{"formula": "bare RuAl(110)", "case": "surface Ru atom (bonded to 6 Al and 4 Ru, and to 2 C of the adsorbate; 0.2 Å above the adsorbate-free surface's top heavy atom) beside intact adsorbed tricarbonyl(1,3-cyclohexadiene)ruthenium, coverage 1.00 per nm²", "xc": "r2SCAN+rVV10", "shortest bond length Ru-Al [Å]": 2.59, "longest bond length Ru-Al [Å]": 2.74, "shortest bond length Ru-Ru [Å]": 2.92, "longest bond length Ru-Ru [Å]": 3.12, "shortest bond length Ru-C (to the adsorbate) [Å]": 2.05, "longest bond length Ru-C (to the adsorbate) [Å]": 2.17}